Simulation summary

monoclinic InAl₃O₆ (space group #15) by r²SCAN -> formation energy from the elements -2.9 eV per atom
hexagonal Mo₂CoAs₃ (space group #194), compare: mixture by BEEF-vdW against the same mixture relaxed again -> E(compound) − E(competing-phase mixture) in BEEF-vdW 40 meV/atom
trigonal InTaF₃ (space group #147) by r²SCAN (remark: the magnetic order is undecided) -> maximum on-site magnetic moment 0.05 μ_B, net magnetization 0.02 T, abs(P(E_F)) 31 %
Nb2Mn3Ga (space group P63/mmc) by r²SCAN -> maximum on-site magnetic moment 2.91 μ_B, net magnetization 0.00 T, abs(P(E_F)) 0.00 %, magnetic energy difference ΔE = E_other − E_FM (lowest-energy other order) -186 meV per magnetic atom
(11-20)-oriented D019 TiCo₃ surface by r²SCAN -> surface energy 2.2 J/m2
orthorhombic NaTa₃O₅F (space group #71) by r²SCAN -> shear modulus μ 93 GPa, Young's modulus of elasticity 237 GPa
BiCrBPTe6 (space group Pca21) by r2SCAN+rVV10 -> ρ_calc 6.83 g cm⁻³, energy relative to the most stable decomposition products 302 meV/atom, atomisation energy per atom 3.10 eV per atom, electronic density of states at the Fermi level N(E_F) 0.36 per eV per atom
FeNi2 (space group Cmmm), (001) surface by r²SCAN -> surface energy 2.6 J/m2
monoclinic CuFeInO₄ (space group #10) by r2SCAN+U -> computed minimum direct energy gap 1.89 eV
orthorhombic Y₃MoN₅ (space group #62) by r²SCAN -> formation energy from the elements -1.5 eV per atom
rhombohedral WOI₂ (space group #148) by r2SCAN+rVV10 (remark: the magnetic order is undecided) -> maximum on-site magnetic moment 0.20 μ_B, net magnetization 0.03 T, abs(P(E_F)) 100 %, magnetic energy difference ΔE = E_other − E_FM (lowest-energy other order) 2 meV per magnetic atom
monoclinic Si₆B₇P₇H₃₆ (space group #5) by DD-r2SCANH -> computed E_g 9.2 eV